Calculated properties

Within ωB97M-V//ωB97X-D3(BJ), gaseous In(iPr-fmd)2 (name: bis(N,N'-diisopropylformamidinato)indium) is found to have a contribution of indium 5s atomic orbitals to the molecular orbital holding the excess electron in the rearranged anion of 42 %, a contribution of indium 5p atomic orbitals to the molecular orbital holding the excess electron in the rearranged anion of 26 %, a contribution of nitrogen 2p atomic orbitals to the molecular orbital holding the excess electron in the rearranged anion of 21 % and an RMS radius of the excess-electron orbital in the rearranged anion of 2.3 Å.